First-principles data

ωB97X-D3(BJ) run on vapor-phase ligand metathesis of WO2Cl2 with SiF4 giving WO2ClF and SiClF3 finished: activation entropy at 298 K and 1 bar (from separated reactants, singlet path) = -165.1 J/(mol K), zero-point contribution to the activation enthalpy (from separated reactants, singlet path) = 2.0 kJ/mol
HSE06 on r2SCAN geometries run on amorphous oxide with a metal composition of In:Ga:Zn = 1:4:1, O atom (bonded to 2 Ga and 1 Zn at 1.82 to 1.98 Å) (the higher in coupling of 2 such), defect-free, quenched sample 3 (remark: such values missed their lab check; a learned potential made the glass) finished: quadrupole coupling C_Q of ¹⁷O = 5.63 MHz
harmonic transition-state theory on RPBE//rev-vdW-DF2 run on surface step AlH3Cl* + Cu* → AlH2Cl* + CuH* on the Al/Cu-terminated (101) surface of θ-CuAl2 (remark: the saddle is only one stage's, and another may be higher; DFT didn't follow the whole path) finished: log10 of the forward rate constant in s⁻¹ (200 °C, per site at unit coverages) = 11.1, log10 of the forward rate constant in s⁻¹ (300 °C, per site at unit coverages) = 11.4, log10 of the forward rate constant in s⁻¹ (400 °C, per site at unit coverages) = 11.6, log10 of the backward rate constant in s⁻¹ (300 °C, per site at unit coverages) = 8.5
PBEsol on HSE06 geometries run on zinc-blende gallium arsenide (No. 216), complex formed by a tin dopant on a gallium site and a vacancy on the gallium sublattice (Sn_{Ga}–V_{Ga}), charge -1, spin 1/2, about C1 symmetry, nucleus: As with 4 Ga at 2.45 to 2.48 Å, 4.07 Å from the atom with the most spin, the higher in isotropic coupling's size of 2 such (remark: probably depends on the cell's size; sensitive to the k-mesh) finished: quadrupole coupling eQVzz/h of ⁷⁵As = 8.36 MHz, net spin on the atom (in its Voronoi cell) = 0.043 electrons